SnHgSe (P3m1), electrons in the conduction band by r²SCAN + SOC (remark: The undoped crystal's own electrons and holes change the coefficient by 10 μV/K or more up to 10²⁰ per cm³ at 300 K, up to 10²¹ at 600 K and up to 10²¹ at 900 K, and the second set's often at heavier doping and lower temperature too. Those values hang on the overlap, and on giving electrons and holes the same relaxation time. r2SCAN can close a real gap. HSE06 gives these bands no gap) -> thermopower at 600 K for a doping level of 1e+18 cm⁻³ -25 μV/K, thermopower at 600 K for a doping level of 1e+19 cm⁻³ -26 μV/K, thermopower at 600 K for a doping level of 1e+20 cm⁻³ -34 μV/K, thermopower at 600 K for a doping level of 1e+21 cm⁻³ -58 μV/K
BaSrMnO4 (I4mm) by r²SCAN+U -> rms vibrational amplitude of oxygen in the c direction at 298 K 0.080 Å, square root of the mean-square displacement (MSD) of O along an axis normal to c at 298 K 0.079 Å
InCu2YO4 (P-3m1) by r²SCAN (remark: without LO-TO splitting) -> highest optical phonon frequency at Γ 730 cm⁻¹
Ni2Sc3Si3 (Cmcm) by r²SCAN -> percent change in lattice parameter a per 1% change in volume 0.29, per cent change in b-axis length for a unit-cell volume change of 1 per cent 0.36, Δc/c (%) per 1% ΔV/V 0.35
ordered Cs0.75Li0.25F (C2/m) by r²SCAN -> vibrational Helmholtz free energy at 50 K 30 meV/atom, vibrational Helmholtz free energy at 100 K 24 meV/atom, vibrational Helmholtz free energy at 200 K -1 meV/atom, vibrational Helmholtz free energy at 298 K -36 meV/atom, vibrational Helmholtz free energy at 600 K -185 meV/atom, vibrational Helmholtz free energy at 1000 K -443 meV/atom
antiperovskite Sr3GeO (Pnma), at 600 K by r²SCAN+rVV10 -> cubic anharmonic force as a percentage of the harmonic force at classical thermal displacements 24, four-phonon percentage of the total scattering rate of heat-carrying phonons 21, coherence contribution to lattice thermal conductivity in percent 31
VLi7N4 (P42/nmc), at 300 K by r²SCAN -> frequency below which phonons contribute 50% of κL in 100 nm grains 136 cm⁻¹, frequency below which phonons contribute 90% of κL in 100 nm grains 410 cm⁻¹
Nb2Cu3O8 (P-1) by r²SCAN and HSE06 -> frequency of the strongest IR mode 601 cm⁻¹, IR intensity of the most intense mode 2651 km/mol, total IR intensity 11329 km/mol, highest LO frequency of the IR-active modes 911 cm⁻¹
TiMgBi2O6 (R3) by r²SCAN (remark: signs depend on the cell's orientation) -> piezoelectric modulus d11 -5.3 pC/N, piezoelectric modulus d14 43.7 pC/N, piezoelectric modulus d15 145 pC/N, piezoelectric modulus d22 56.7 pC/N, piezoelectric modulus d31 5.2 pC/N, piezoelectric modulus d33 19.1 pC/N
antiperovskite AlSc3C by r²SCAN -> calculated band gap 0.00 eV
CH10AlFN2O6P2 (Cmcm) by r²SCAN+rVV10 and r²SCAN -> electron–LO-phonon coupling constant αe 2.50, polaronic binding energy of a conduction electron 191 meV, polaron mass for electrons 0.93 mₑ, hole Fröhlich coupling constant 9.23, mean polar LO phonon energy 74 meV
orthorhombic Mo2ZrO8, hole carriers by HSE06 + SOC -> thermopower at 900 K for a doping level of 1e+18 cm⁻³ 817 μV/K, thermopower at 900 K for a doping level of 1e+19 cm⁻³ 619 μV/K, thermopower at 900 K for a doping level of 1e+20 cm⁻³ 420 μV/K, thermopower at 900 K for a doping level of 1e+21 cm⁻³ 223 μV/K